Simulation summary

## Li3(TeO3)(OH) (P2_1/m, monoclinic)
DFT-HSE06 results
calculated layer band gap: 5.30 eV